Simulation summary

[r2SCAN] Ag6(TeO6)(O2) (space group R-3): D_calc = 7.20 g/cm³, energy relative to the most stable decomposition products = 42 meV/atom, cohesive energy of the solid = 3.19 eV/atom
[r2SCAN] TlSc4N3 (space group P63/mmc): formation energy per atom = -1.74 eV/atom
[Boltzmann equation in r²SCAN] ZrTi2N4 (space group Cmcm) (remark: without scattering by electrons; metallic, and in good metals electrons carry most of the heat; the lattice part leaves out scattering by electrons, so may be too high): κL,max/κL,min at 300 K (r2SCAN, BTE) = 2.44, smallest principal value of the lattice thermal conductivity tensor at 300 K calculated with the r²SCAN functional = 5.51 W/mK, average lattice thermal conductivity at 300 K from the Boltzmann transport equation with r2SCAN = 8.26 W/mK
[r2SCAN] La2SiP (111) (space group Cmcm): E_surf = 0.74 J/m^2
[r²SCAN+rVV10] VTe5 (space group Cmcm): average C_abs/V of a small sphere in water (λ = 400–700 nm) = 14.5 μm² per μm³
[r2SCAN] Sc6FeCu5 (space group Immm): net magnetization = 0.00 μB per atom
[r2SCAN] α-SrTa2O6 (201): ionization potential = 6.00 eV
[r²SCAN, from the Fermi surface] Ni4SnAs3 (space group Imm2): direction-averaged plasma frequency = 5.25 eV